compound; symmetry; case; functional; remark; result
amorphous indium zinc oxide with an atomic In:Zn ratio of 2:1; -; "Zn atom (bonded to 4 O; 3.10 Å from the defect) at an O vacancy holding one H (charge -1; as H on metal; the missing O was bonded to 3 In; nearest metals In at 1.9 Å, In at 2.0 Å, In at 2.7 Å, Zn at 3.0 Å and Zn at 3.1 Å)"; r²SCAN; "such values missed their lab check; a learned potential made the glass; it may ionize in a larger cell; metals trap two of the electrons, and in HSE06 such forms are almost never as stable as charge +1"; "C_Q(⁶⁷Zn) 28.7 MHz; ηQ 0.29"
MeOH adsorbed on fluorinated monoclinic ZrO2(001), with 7.5 bridging F per nm²; -; not dissociated, surface concentration 0.93E14 cm-2; r2SCAN+rVV10; -; "shortest bond from adsorbate O to surface Zr 2.28 Å; shortest hydrogen-to-acceptor distance, O-H···O, with the H from the adsorbate 1.96 Å; largest change in C-O bond length on adsorption 0.022 Å; largest change in O-H bond length on adsorption 0.020 Å; largest change in C-H bond length on adsorption -0.006 Å"
hydroxylated bixbyite Y2O3(111) surface with 3.1 bridging OH groups per nm²; -; "C atom (in C2H5O; bonded to 3 H and C) of reacted EtOH (split into C2H5O (on Y) and H (on O)), coverage = 0.52/nm2"; HSE06 ΔSCF on r2SCAN+rVV10 geometries; "not checked against measurements; other products may be lower"; C 1s binding energy shift referenced to gas-phase ethanol (C bonded to 3 H and C) -1.68 eV
amorphous indium zinc oxide with an atomic In:Zn ratio of 1:3; -; "O atom (bonded to 4 Zn; 3.19 Å from the defect) at an O vacancy (charge 0; the missing O was bonded to 1 In and 3 Zn; nearest metals In at 1.7 Å, Zn at 1.8 Å, Zn at 2.1 Å, Zn at 2.5 Å and In at 3.3 Å)"; r²SCAN; "such values missed their lab check; a learned potential made the glass; it may ionize in a larger cell"; "¹⁷O NMR quadrupolar coupling parameter C_Q -1.88 MHz; ηQ 0.56"
BP (F-43m) with Si on 6.25% of the P sites (2.7×10²¹ cm⁻³); -; periodic array of neutral dopants, at the undoped r2SCAN lattice, no spin-orbit coupling; r²SCAN; not checked against measurements; "EF depth below EV (undoped host in the RBA, same hole density p) 0.552 eV; DOS at the Fermi level in the rigid-band approximation (undoped host, same hole density) 7.8e+21 per eV per cm³"
a-HfO2/a-In2O3 stack; -; "O atom (bonded to 1 H at 0.98 Å and 2 In at 2.15 to 2.18 Å; bonded to the added H; 5.6 Å into the amorphous In2O3 from the interface) at Al on In's site with added H (charge +3; 4.1 Å into the amorphous In2O3 from the interface) in a stack"; HSE; "one small model of the interface; includes a wider rearrangement of the stack"; IAO atomic charge of oxygen in the electronic ground state -0.73 e
orthorhombic Hf0.5Zr0.5O2(100) on amorphous SiO2; -; "O atom (bonded to 2 Hf at 1.99 to 2.66 Å and 1 Zr at 2.02 Å; 2.9 Å from the defect's centre; 3.1 Å into the orthorhombic Hf0.5Zr0.5O2 from the interface) at an O vacancy (charge 0; 4.5 Å into the orthorhombic Hf0.5Zr0.5O2 from the interface) in a stack"; PBEsol ΔSCF on HSE06 geometries; "atoms' shifts narrowly missed their lab check; one small model of the interface; the alloy is an ordered stand-in"; "O 1s core-level shift vs. the average line in pristine orthorhombic Hf0.5Zr0.5O2 -0.72 eV; ΔEIS(O 1s) relative to the mean line in defect-free o-Hf0.5Zr0.5O2 -0.54 eV; final-state part of the O 1s CLS vs. the mean line in the interior of defect-free o-Hf0.5Zr0.5O2 -0.18 eV"
ordered Ga0.5Al0.5Sb; P-4m2; Mo_{i} defect, ordered alloy; HSE; "a lower state may be missing; spin-orbit coupling matters here, and is left out; less sure for a partly filled d or f shell; a charge may not be stable; this method missed its lab check"; "(+1/+2) double donor level above the valence band 0.05 eV; (+1/+2) double donor level below the conduction band 1.04 eV"
amorphous In-Ga-Zn oxide (In:Ga:Zn = 2:1:2); -; "Ga atom (bonded to 5 O; 3.84 Å from the defect) at an O vacancy holding one H (charge -1; as H on metal; the missing O was bonded to 1 In, 1 Ga and 1 Zn; nearest metals Ga at 1.8 Å, Zn at 1.9 Å, Zn at 2.5 Å, In at 2.7 Å and Ga at 3.6 Å)"; HSE06 on r2SCAN geometries; "such values missed their lab check; a learned potential made the glass; it may ionize in a larger cell; metals trap two of the electrons, and in HSE06 such forms are almost never as stable as charge +1"; NQCC C_Q for Ga-71 -21.4 MHz
gaseous Cu(acac)(C2Me2); -; name: (acetylacetonato)(2-butyne)copper; binary-encounter-Bethe (BEB) theory on Hartree-Fock orbitals with an ωB97M-V threshold; not checked against measurements; "⟨σ_ion v⟩ for Maxwellian electrons at kT_e = 2 eV 6.7e-16 m³/s; ⟨σ_ion v⟩ for Maxwellian electrons at kT_e = 3 eV 4.5e-15 m³/s; ⟨σ_ion v⟩ for Maxwellian electrons at kT_e = 5 eV 2.8e-14 m³/s; ⟨σ_ion v⟩ for Maxwellian electrons at kT_e = 10 eV 1.5e-13 m³/s"
amorphous InGaZnO4 surface carrying 6.9 × 10¹⁴ OH/cm²; -; band of the torsion of OH bonded to Ga (one mode per cell) at the reacting site before the step O-HfCl3* + H2O → O-HfCl2(OH)* + HCl (earlier: HfCl4 binds at O-H and loses Cl as HCl), 1.2 nm² surface cell; GGA-PBEsol; "not checked against measurements; one small patch, and a learned potential made the glass; other bonds also changed, which the equation doesn't show; rough, from few k-points"; IR band intensity per simulation cell (sum over both field directions parallel to the surface) 0.7 km/mol
t-Hf0.5Zr0.5O2 (100) slab in vacuum (P42/nmc, 8 cation layers); -; Miller indices referred to a 3.6 × 3.6 × 5.2 Å cell, alternating Hf and Zr planes, 5 H2O adsorbed per 37 Å² cell on each surface; r2SCAN+rVV10; "not checked against measurements; it may have no barrier to the lower form; only metastable"; "effective coordination number in cation layer 1 from the surface, averaged over both faces 6.2; effective coordination number in cation layer 2 from the surface, averaged over both faces 6.8; effective coordination number in cation layer 3 from the surface, averaged over both faces 6.7; effective coordination number in cation layer 4 from the surface, averaged over both faces 6.7"
4H-silicon carbide; -; complex of Mg at the Si position and vanadium at the Si position, 4H polytype, charge state +1, point group Cs; HSE06 at r2SCAN's lattice; -; average Mg–C bond length over 4 bonds to the defect Mg 2.120 Å
zinc-blende InP; F-43m; S on P's site next to interstitial H, charge 0, C3v symmetry, local vibrational mode: the highest of 4 found about its light atoms, mainly a stretch of In-H; r²SCAN; "the structure may be metastable in r2SCAN; rough, as the stretch pulls hard on its neighbours"; "change in harmonic wavenumber upon deuteration at the defect's H site -387.7 cm⁻¹; harmonic frequency ratio r = ω(H)/ω(D) for deuterium substitution of the defect's hydrogen 1.409"
alpha-quartz germanium dioxide; -; Ti_{Ge} defect, charge +1, spin 1/2, about C1 symmetry, nucleus: Ti with 4 O at 1.76 to 1.99 Å, part of the defect, 1.99 Å from the atom with the most spin; PBEsol on HSE06 geometries; "not checked against measurements; a lower, rearranged state exists"; ⁴⁷Ti quadrupolar coupling constant 59.6 MHz
Mo3Al intermetallic; Pm-3n; isolated [100] nanowire with a diameter of 0.56 nm, made, 8-atom Al2Mo6 repeat unit; r²SCAN; not checked against measurements; "excess energy with respect to bulk at 0 K 1.997 eV per atom; excess energy per unit nominal surface area at 0 K 2.95 J/m2"
β-Si3N4(0001) slab terminated by 6.0 NH2 and 6.0 NH per square nanometer of surface; -; "N atom (in a molecule with no bond to the surface; bonded to C and Mo; one of 2 alike) of intact adsorbed Mo(NtBu)2(NMe2)2, coverage = 0.67/nm2"; PBEsol ΔSCF on r2SCAN+rVV10 geometries; its lab check passed, but had no case like this; "EB(N 1s) (adsorbate-free surface E_vac = 0, calibrated to one experimental line) 401.69 eV; ΔBE(N 1s) vs. the substrate peak 1.14 eV"
corundum (alumina); -; Ag_{i} defect, spin-polarized, total moment 1 μB at charge state 0 and 0 μB at charge state -1, not the lowest-energy structure but a metastable one at charge state 0; r²SCAN; "one charge is never the lowest (negative U); such values missed their lab check"; "Franck–Condon shift dFC in charge state 0, from the geometry of charge state -1 1.80 eV; Franck–Condon shift dFC in charge state -1, from the geometry of charge state 0 1.58 eV"
amorphous indium zinc oxide with an atomic In:Zn ratio of 5:1; -; "O atom (bonded to 3 In and 1 Zn; 3.40 Å from the defect) at an O vacancy holding two H (charge +2; as one H on metal and a hydroxyl; the missing O was bonded to 3 In; nearest metals In at 1.9 Å, In at 2.2 Å, In at 2.7 Å, In at 3.1 Å and In at 3.3 Å)"; r²SCAN; "not checked against measurements; a learned potential made the glass; without the cell's charged background, about 0.2 eV higher per unit of positive charge; with the core hole its sign may differ"; "initial-state O 1s binding energy relative to the average for oxygen in the defect-free film 0.82 eV; change in the atom's initial-state O 1s binding energy on introducing the defect 0.70 eV"
rutile tin dioxide; -; Hg_{Sn} defect, charge +1, spin 1/2, about C2h symmetry, nucleus: Sn with 6 O at 2.03 to 2.09 Å, 2.03 Å from the atom with the most spin, mean of 2 alike; r2SCAN on HSE06 geometries; -; Voronoi spin population of the atom -0.002 electrons
Ta; P42/mnm; B trapped at a vacancy, the lowest of the inequivalent Ta sites, B next to 10 Ta, including the vacancy's formation, B taken from B2H6 with release of H2; RPBE on rescaled r2SCAN geometries; not checked against measurements; "solution energy without ZPE correction 1.15 eV; heat of solution with the ZPE correction calculated in r2SCAN 0.77 eV"
Si–N bond cleavage in SiF3-N(CH3)SiH3 (a cluster model of SiCN) by OH⁻ in aqueous solution; -; extra explicit waters: 3, etchant: 1 M, mechanism: associative; r2SCAN-D4/SMD//B3LYP-D4; this method missed its lab check; "reactant-complex free energy at 25 °C, referenced to the free reactants 31.5 kJ/mol; ΔG_TS1 referenced to the separate reactants (Si–O bond making and H transfer, T = 25 °C) 35.4 kJ/mol; ΔG(INT1, adduct) at 25 °C relative to separated reactants -63.1 kJ/mol; TS2 free energy referenced to the free reactants (H-transfer step, T = 25 °C) -29.8 kJ/mol; relative free energy at 25 °C of the adduct formed as the second intermediate, with the sum of the isolated reactants set to zero -33.5 kJ/mol; relative Gibbs energy of intermediate 3 (adduct, 25 °C, separated reactants = 0) -43.5 kJ/mol"
wurtzite GaN with Zn on 16.7% of the cation sites and Si on 16.7% of the cation sites; -; (0001) film at -2% biaxial strain, one quasi-random Ga32Zn8Si8N48 cell, uniform polarization reversal through the layered hexagonal structure; HSE06 on r2SCAN+rVV10 geometries; not checked against measurements; energy barrier to polarisation reversal, ΔEb 637.7 meV per formula unit
F-43m ZnSe containing 6.9×10²⁰ cm⁻³ of Cl_Se defects (3.12% of Se sites); -; periodic dopants in charge state q = 0, undoped lattice parameters from r2SCAN, w/o SOC; r²SCAN; not checked against measurements; "Fermi level position above the conduction band edge of the undoped host in the rigid-band approximation (RBA) at the same electron count 1.164 eV; DOS at the Fermi level in the rigid-band approximation (undoped host, same electron density) 1.9e+21 per eV per cm³"